Formula & Case & Method & Remark & Result \\
\hline
isolated slab of 6 cation layers cleaved from bulk rutile TiO2 (P42/mnm) along the (110) plane & 2×1 cell, bare, 2 Gd on Ti sites and 1 O vacancy per 38 Å² cell, dopants in the middle layers & one-shot HSE06 on r2SCAN+rVV10 orbitals and geometries & not checked against measurements & solution energy (taking up bixbyite Gd2O3 and giving off rutile TiO2) 0.647 eV per Gd \\
M-phase (P21/c) ZrO2 (-111) film with 6 layers of metal ions and vacuum on both sides & bare, defects per 44 Å²: 2 Gd on Zr and 1 V_O, dopant position: cation layer 2 (surface = 1) & r2SCAN+rVV10 & not checked against measurements; includes a move of the O vacancy to the surface & solution energy (taking up bixbyite Gd2O3 and giving off monoclinic ZrO2) 0.127 eV per Gd; change on doping in the vacuum-level step (face near the dopants minus far face) -0.33 eV \\
a free-standing (101) film of 6 cation layers cut from tetragonal (P42/nmc) Hf0.5Zr0.5O2 & indexed on a 3.6 × 3.6 × 5.2 Å cell, Hf and Zr in alternate planes, with 2 H2O taken up on each face, doped with 2 Gd for Hf and 1 O vacancy per 45 Å² cell, dopants in the outermost cation layer at the face with the higher vacuum level before doping & one-shot HSE06 on r2SCAN+rVV10 orbitals and geometries & not checked against measurements & solution energy (taking up bixbyite Gd2O3 and giving off monoclinic HfO2) -0.671 eV per Gd \\
M-phase (P21/c) HfO2 (-111) film with 6 layers of metal ions and vacuum on both sides & 2 H2O adsorbed per face, 2 Gd for Hf and 1 O vacancy per 44 Å² cell, dopants in the second cation layer & one-shot HSE06 on r2SCAN+rVV10 orbitals and geometries & not checked against measurements & solution energy (taking up bixbyite Gd2O3 and giving off monoclinic HfO2) 0.528 eV per Gd \\